| Formula | Symmetry | Method | Result |
|---|---|---|---|
| Nb3Ru (331) surface | Fm-3m, No. 225 | r2SCAN+rVV10 | surface energy 3.08 J/m2 |
| SrY3Si4 | P-1, No. 2 | r2SCAN+rVV10 | mean energy of a set of vacancies 1.69 eV |